DFT results

monoclinic KTl3UO5 in P2_1/m | DFT (r2SCAN) | density 8.21 g cm⁻³ | E_compound − E_competing phases 29 meV/atom | cohesive energy 4.66 eV atom⁻¹
beta-HfNBr in R-3m | r²SCAN+D4 | density 8.12 g cm⁻³ | E_compound − E_competing phases -153 meV/atom